Formula  Space group  Method  Magnetic moment [μB per atom]
Mg3V2O8  Cmce  r2SCAN+rVV10  0.0